At the r2SCAN level, Ta on the Ru site at the coincidence interface between RuAl(110) and O-terminated α-quartz SiO₂(0001) (substituting on the most compressed Ru site, one solute atom per 1.26 nm², matched at 10:6 surface cells, rotated by 0°, SiO2 strained by 1.1% and -1%) (remark: not checked against measurements; an idealized interface, with no sites tried inside the SiO2; the partner has distorted; may not be fully relaxed; the host has moments that may be an artifact; the interface was relaxed in a higher electronic state) shows an impurity segregation energy with respect to a substitutional lattice site in bulk RuAl (negative if bound) of 0.04 eV.

According to PBEsol, P substituting for Ru at the Σ7 (321)[-111] symmetric tilt grain boundary in CsCl-type RuAl (one solute atom per 1.00 nm²) (remark: not checked against measurements) has a solute segregation energy to the energetically preferred site from a substitutional site in bulk RuAl (negative if bound) of -1.31 eV.